{"formula": "A15 Nb₃Ga", "xc": "DFT (r2SCAN)", "ρ [g/cm3]": 8.40, "decomposition energy (negative if stable) [meV atom⁻¹]": 45, "cohesive energy [eV per atom]": 5.77, "total DOS at the Fermi energy [per eV per atom]": 1.55}
{"formula": "Y-Co-In compound Y₂CoIn₈", "sg": "P4/mmm, No. 123", "xc": "DFT (r2SCAN)", "rms Fermi velocity [10⁵ m/s]": 6.00, "plasma energy along the a direction [eV]": 4.46, "plasma frequency ω_p along b [eV]": 4.46, "c-axis plasma energy ħω_p [eV]": 2.82}